Simulation summary

the reactant complex of the gas-phase abstraction Ru(CH2CHCHCH2)(PhEt) + O → Ru(cyclo[C(CH2CH2)CHCHCHCHCH])(CH2CHCHCH2) + OH (triplet; PhEt: ethylbenzene) was studied in ωB97M-V//ωB97X-D3(BJ) (remark: not checked against measurements), where its relative enthalpy at 298 K (vs. separated reactants) equals -195.3 kJ/mol.
the product complex of the gas-phase ligand exchange Nb((CH3)3CN)(N(CH3)2)3 + Si2H6 → NbH((CH3)3CN)(N(CH3)2)2 + CH3N(CH3)SiH2SiH3 (spin singlet) was studied in PW6B95-D3(BJ)//ωB97X-D3(BJ) (remark: not checked against measurements), where its relative enthalpy at 298 K (vs. separated reactants) equals -5.1 kJ/mol.
Within PBE0-D3(BJ)//ωB97X-D3(BJ), the reactant complex of the gas-phase ligand exchange ScH2Br + SiH4 → ScH3 + SiH3Br (singlet) (remark: not checked against measurements) is found to have a relative enthalpy at 298 K (vs. separated reactants) of -42.5 kJ/mol.
the reactant-side complex in the gas-phase protolytic ligand exchange NbCl5 + CH3C(O)OH → Nb(CH3C(O)O)Cl4 + HCl (spin singlet) was studied in ωB97M-V//ωB97X-D3(BJ) (remark: not checked against measurements), where its relative enthalpy at 298 K (vs. separated reactants) equals -89.9 kJ/mol.